Simulation summary

Q: What does r²SCAN on HSE06 geometries give for a Ga–As defect pair (Ga_Si–As_Si) in low quartz (SiO2) (charge -1, spin 1/2, about C1 symmetry, nucleus: Si with 4 O at 1.60 to 1.63 Å, 2.96 Å from the atom with the most spin) (remark: this charge is never the stable one; the isotropic part lacks core polarization)?
A: The isotropic ²⁹Si hyperfine parameter A_iso is 12.9 MHz and the ²⁹Si dipolar hyperfine coupling T (A∥ = a_iso + 2T) is -0.56 MHz.

Task: estimate the ωB97M-V/SMD//B3LYP-D4 result for the third transition state in the aqueous cleavage of the Ta-N bond of TaO(OH)2-NHTaO(OH)2 (a cluster model of the oxidised surface of a nitride of Ta) by HO2⁻ (keeping its O-O bond) (3 further explicit waters, etchant at 1 mol/L, a path on which the metal first binds the new group; at this point: H transfer).
Answer: bond order (Wiberg) of the Ta–N linkage to the departing fragment 0.46, net atomic charge of the tantalum centre from intrinsic atomic orbitals 1.94 e and net atomic charge of the leaving N from IAO population analysis -0.97 e

Q: What does r²SCAN on HSE06 geometries give for a W interstitial in ZB GaAs (charge +2, spin 1, about C3v symmetry, nucleus: Ga with 4 As at 2.38 to 2.53 Å and 1 W at 2.69 Å, 2.69 Å from the atom with the most spin, mean of 3 alike) (remark: the isotropic part lacks core polarization; in a test radical the isotropic part was over 25% off the all-electron value)?
A: The ⁶⁹Ga isotropic hyperfine coupling is -55.3 MHz and the axial hyperfine coupling constant b of ⁶⁹Ga (with A∥ = a + 2b) is -1.25 MHz.

Q: What does HSE06 hybrid DFT give for H_i near the SiO2/Si0.5Ge0.5(001) interface, Si0.5Ge0.5 strained to Si (0.6 Å into the amorphous SiO2 from interface 1, bonded to 2 Si at charge +1, bonded to 1 Si at charge -1) (remark: one site in one model; a metastable level; its rebonding leaves an atom further out short of a bond; this method missed its lab check)?
A: The thermodynamic charge transition level ε(+1/0) referenced to the Si0.5Ge0.5 valence band maximum is 0.27 eV, the thermodynamic transition level (+1/0), energy below the conduction band edge of Si0.5Ge0.5 is 0.47 eV, the Fermi level above the amorphous SiO2 VBM at which charge states +1 and 0 have equal formation energy is 4.29 eV, the thermodynamic transition level (+1/0), energy below the conduction band minimum of amorphous SiO2 is 3.18 eV, the thermodynamic charge transition level ε(0/-1) referenced to the Si0.5Ge0.5 valence band maximum is 0.09 eV and the thermodynamic transition level (0/-1), energy below the conduction band edge of Si0.5Ge0.5 is 0.65 eV.

Task: estimate the rev-vdW-DF2//r²SCAN+rVV10 result for the ligand transfer O* + POCl3 → O-POCl2* + Cl*, which hands Cl to a top Zn atom (originally bonded to 3 O) on unmodified (10-10) surface of B4-type (wurtzite) ZnO (1.34 nm² cell) (remark: not checked against measurements).
Answer: pre-reaction adsorption energy, negative for a bound state -0.87 eV and energy change from the separated reactants to the product -3.02 eV

Task: estimate the r2SCAN meta-GGA result for an ordered alloy formed by replacing 1 out of every 16 Cu atoms with Au in Cu (space group Fm-3m, No. 225) (neutral Cu15Au cell of symmetry Im-3m, in tension along [110], other stresses relaxed).
Answer: spacing of the Cu-Cu neighbours stretched most by the load at 0% strain in tension 2.507 angstrom, spacing of the Cu-Cu neighbours stretched most by the load at 1% strain in tension 2.538 angstrom, spacing of the Cu-Cu neighbours stretched most by the load at 2.5% strain in tension 2.584 angstrom, spacing of the Cu-Cu neighbours stretched most by the load at 5% strain in tension 2.663 angstrom, spacing of the Cu-Cu neighbours stretched most by the load at 6.2% strain in tension 2.705 angstrom and spacing of the Cu-Cu neighbours stretched most by the load at 7.5% strain in tension 2.748 angstrom

Q: What does r²SCAN+rVV10 on rescaled rev-vdW-DF2 geometries give for one antimony atom incorporated on the nickel sublattice of NiSi at 0.1 Å below the Ni/Si-terminated (010) face (axes b < a < c, Sb relaxes off the site) (remark: the same calculation in rev-vdW-DF2 missed its lab check on pure metals)?
A: The incorporation energy of Sb in place of Ni (Sb supplied by gaseous SbH3 minus 3/2 H2, removed atom added to the ferromagnetic Ni crystal) is -1.28 eV and the E_seg (vs. equivalent site 5.0 Å deep, negative when this site is preferred) is -4.74 eV.

Task: estimate the ωB97X-D3(BJ) result for the vapor-phase conversion of CoCl2 and SiH2I2 into CoClI and SiH2ClI by exchange of ligands.
Answer: Co–Cl bond distance (reacting bond, first reactant) 2.09 angstrom, Mayer bond order of the first reactant's reacting cobalt–chlorine bond 1.13, Hirshfeld atomic charge on cobalt in reactant 1 0.44 e, internuclear distance of the reacting Si–I bond in the second reactant 2.41 angstrom, Mayer bond order of the second reactant's reacting silicon–iodine bond 1.18 and silicon partial charge in reactant 2 (Hirshfeld scheme) 0.24 e